First-principles data

Formula	Symmetry	Method	Result
Ba2LaSbO6	C2/m	r2SCAN shifted to the HSE06 gap	static index of refraction (electronic only) 1.94; high-frequency dielectric constant ε∞ 3.76; refractive index at a wavelength of 589 nm 1.97; optical birefringence (λ → ∞) 0.016; birefringence value (Δn) at λ = 589 nm 0.017; Abbe number Vd 43
SrCu3Ga2	P6/mmm	r²SCAN	L* (CIELAB colour) 81; CIE 1976 a* coordinate 2; CIE 1976 b* coordinate 1; chroma C* 3
Sr6ZnIn5	Cmmm	r²SCAN	reflection dip wavelength λ_dip 580 nm; reflectance at the local minimum of the reflection spectrum 56 %
Au4InSb	Cm	r²SCAN	width of the hyperbolic region 0.00 eV; ⟨ε2^inter⟩ (800–2500 nm) 46